First-principles data

When cesium silver niobium chloride (CsAg2NbCl8) in No. 2 is calculated with HSE, the calculated Eg (direct) is 1.04 eV and the bandgap calculated with spin–orbit coupling (SOC) is 1.03 eV.

When BiSbO4 in No. 63 is calculated with HSE, the calculated Eg (direct) is 3.85 eV, the bandgap calculated with spin–orbit coupling (SOC) is 3.31 eV and the calculated min. direct gap (incl. SOC) is 3.81 eV.

When C24H26Br2Si2 in No. 2 is calculated with HSE, the calculated Eg (direct) is 2.95 eV and the bandgap calculated with spin–orbit coupling (SOC) is 2.92 eV.

When barium scandium ruthenium oxide (Ba4ScRu3O12) in No. 166 is calculated with HSE, the calculated Eg (direct) is 1.53 eV.

When Ba2YO3F in P4/nmm is calculated with HSE, the calculated Eg (direct) is 4.94 eV and the bandgap calculated with spin–orbit coupling (SOC) is 4.89 eV.

We ran HSE on KNbOBr2Cl2 in No. 5 and found that its calculated Eg (direct) is 2.97 eV, its bandgap calculated with spin–orbit coupling (SOC) is 2.83 eV and its calculated min. direct gap (incl. SOC) is 2.83 eV.

When AgSnH2F8 in P-1 is calculated with HSE, the calculated Eg (direct) is 3.23 eV and the bandgap calculated with spin–orbit coupling (SOC) is 3.16 eV.

We ran HSE on PtIn6Si2O9 in Fm-3m and found that its calculated Eg (direct) is 2.75 eV, its bandgap calculated with spin–orbit coupling (SOC) is 2.65 eV and its calculated min. direct gap (incl. SOC) is 2.67 eV.

When As2TeSe2 in R-3m is calculated with HSE, the calculated Eg (direct) is 0.59 eV, the bandgap calculated with spin–orbit coupling (SOC) is 0.53 eV and the calculated min. direct gap (incl. SOC) is 0.53 eV. In the lab, As2TeSe2 (amorphous) shows an optical gap of 1.01 eV (optical absorption edge).

When KNiBr3 in Pnma is calculated with HSE, the calculated Eg (direct) is 3.47 eV.

When AgNO3 in No. 167 is calculated with HSE, the calculated Eg (direct) is 3.47 eV and the bandgap calculated with spin–orbit coupling (SOC) is 3.35 eV.

When rubidium sodium manganese chloride (RbNaMnCl6) in No. 149 is calculated with HSE, the calculated Eg (direct) is 2.47 eV.

When BaEr2ZnO5 in Pnma is calculated with HSE (remark: 4f levels left out), the calculated Eg (direct) is 4.70 eV.

We ran HSE on lithium calcium manganese hydride (LiCa2MnH6) in No. 225 and found that its calculated Eg (direct) is 3.57 eV and its bandgap calculated with spin–orbit coupling (SOC) is 3.56 eV.

We ran GW (G0W0 from r2SCAN) on tungsten oxide (WO3) in No. 113 and found that its calculated Eg (direct) is 2.75 eV, its quasiparticle residue at the top of the valence band is 0.73, its quasiparticle weight at the conduction band minimum is 0.79, its bandgap calculated with spin–orbit coupling (SOC) is 2.68 eV and its calculated min. direct gap (incl. SOC) is 2.68 eV. In experiments on WO3 (P21/c), the smallest direct gap is 3.5 eV (direct optical gap, photoelectrochemical) and the band gap is 2.6 eV (n-type).

We ran r2SCAN+rVV10 on lanthanum gold sulfide (LaAuS2) in No. 11 and found that its calculated Eg (direct) is 1.51 eV and its bandgap calculated with spin–orbit coupling (SOC) is 1.18 eV.